the bond-breaking step NH₃* → NH₂* + H* on oxygen-precovered iridium (111), 9.7 O nm⁻² (1.03 nm² of surface per periodic cell) was studied in rev-vdW-DF2 (remark: not checked against measurements; the layer rearranges into a higher form than its reference, and a lower one may exist; the search may have missed a lower arrangement of the layer), where its ΔE of reaction with adsorbates at infinite separation equals 1.48 eV.
CNH₂* → NH₂* + C* on Pt(111) was studied in rev-vdW-DF2 (remark: not checked against measurements), where its ΔE of reaction with adsorbates at infinite separation equals 0.79 eV.
Within RPBE//rev-vdW-DF2, the reaction Al(acac)Cl2* → Al(acac)Cl* + Cl* on Al-terminated NiAl(100) (acac: acetylacetonate) (remark: this method puts whole depositions too far uphill; an adsorbate has partly split) is found to have a ΔE of reaction with adsorbates at infinite separation of -0.23 eV.
The reaction As-As + HF → As-F + H-As of one molecule with one As-As bond in amorphous As2Se3 (mean over 3 typical bonds) was studied in r2SCAN+rVV10 (remark: this method missed its lab check on reaction energies; a learned potential made the glass), where its net reaction energy E_rxn (reference: molecule in vacuum and empty glass matrix, negative values favorable) equals 0.58 eV.
the reaction Me-amd* → CH3NC(CH3)NCH2* + H* on Sc/Si-terminated ScSi(010) (axes c < a < b) (Me-amd: N,N'-dimethylacetamidinate) was studied in rev-vdW-DF2 (remark: not checked against measurements), where its ΔE of reaction with adsorbates at infinite separation equals 0.45 eV.
The ligand transfer F* + Si(CH3)4 → CH3* + SiF(CH3)3, which hands CH3 to the added Ga atom (originally bonded to 6 F) on (011̄2) surface of GaF₃ with one extra GaF₃ unit (simulation cell with a 2.01 nm² cross-section parallel to the surface) was studied in rev-vdW-DF2//r2SCAN+rVV10 (remark: not checked against measurements; a surface atom is also pulled from its site), where its E(adsorbed products) − E(separated reactants) equals -2.12 eV.
the reaction Ti(CH3)(Cp)* → Ti(CH3)* + (Cp)* on Si/Ti-terminated C54-TiSi2(131) (axes a < b < c) was studied in rev-vdW-DF2 (remark: this method puts whole depositions too far uphill), where its ΔE of reaction with adsorbates at infinite separation equals 0.89 eV.
the reaction Rh(CH₂CHCH₂)₂* + O* → Rh(CH₂CHCH₂)* + CH₂CH(CH₂)O* on the Rh(100) surface was studied in RPBE//rev-vdW-DF2 (remark: this method puts whole depositions too far uphill), where its ΔE of reaction with adsorbates at infinite separation equals 0.45 eV.
the dissociation of adsorbed CoH(PF₃)₃ into adsorbed Co(PF₃)₃ and H on the Co/Si-terminated CoSi₂(110) surface was studied in rev-vdW-DF2 (remark: this method puts whole depositions too far uphill), where its ΔE of reaction with adsorbates at infinite separation equals -0.21 eV.
Within rev-vdW-DF2, cleavage of Si₃H₈* into SiH₃SiHSiH₃* + H* on a NbSi₂(101̄2) slab terminated by Si and pre-covered by 7.8 CH₃O per nm² (1.53 nm² of surface per periodic cell) (remark: not checked against measurements; the surface itself rearranges; an adsorbed state may be short-lived; it may split as it lands; the layer rearranges into a higher form than its reference, and a lower one may exist) is found to have a ΔE of reaction with adsorbates at infinite separation of 0.72 eV.
Within rev-vdW-DF2 on r2SCAN+rVV10 geometries, the reaction Si-OH + H2S → Si-SH + H2O of one molecule with one Si-OH bond in amorphous SiO2 with one OH group to six Si (modelled as Si36O75H6) (lowest found in a search over such bonds) (remark: the same calculation in r2SCAN+rVV10 missed its lab check on reaction energies; the glass is a bond-switching model) is found to have a ΔEr (free gas + empty glass → reacted glass + free gaseous byproduct, < 0 if favorable) of 0.45 eV.
Within ωB97M-V//r2SCAN+rVV10 with a CCSD(T) cluster correction, the reaction O-Si(OEt)3* → O-SiH(OEt)2* + MeCH=O (β-hydride elimination; following O-H* + Si(OEt)4 → O-Si(OEt)3* + EtOH; the grafted Si is bonded to one O of the surface) on alpha-cristobalite SiO₂ (101) surface, single silanol coverage 4.9 /nm² (cell cross-section 1.63 nm² parallel to the surface) (remark: not checked against measurements) is found to have a net reaction energy to the desorbed, separated products of 2.34 eV, an energy change of reaction up to the adsorbed products of 1.91 eV and a desorption energy E_des (gaseous product) of 0.43 eV.